Calculated properties

Fe3NiSb3As5 (space group Pm, no. 6) by r2SCAN meta-GGA (remark: doubtful: it includes the strain energy of another functional's geometry) → formation energy from the elements -0.05 eV per atom
CuAu3Ag2Sn2 (space group Pn-3m, no. 224) by DFT (PBEsol) → formation energy from the elements -0.02 eV per atom
Ta3Te2S4, ultrathin sheet by DFT (PBEsol) → formation energy from the elements -0.82 eV per atom
1T-SnSe2 (space group P-3m1), sheet, 1 layer by vdW-DF-cx (remark: doubtful: it includes the strain energy of another functional's geometry) → formation energy from the elements -0.28 eV per atom
CdPbSSe (space group I-4m2, no. 119) by revPBE (remark: doubtful: it includes the strain energy of another functional's geometry) → formation energy from the elements -0.45 eV per atom
FeCoPtNi (space group Pmmm) by DFT (PBEsol) → formation energy from the elements -0.13 eV per atom
In3AsP2 (space group Cc, no. 9) by r2SCAN+rVV10 → formation energy from the elements -0.35 eV per atom
3R-MoSSe (space group R3m) by PBE+D3(BJ) → formation energy from the elements -0.84 eV per atom